We ran r2SCAN+rVV10 on Li4Cu2Te3 in I4/mmm and found that its ρ is 4.74 g cm⁻³, its energy relative to the most stable decomposition products is 81 meV/atom and its cohesive energy is 3.20 eV/atom.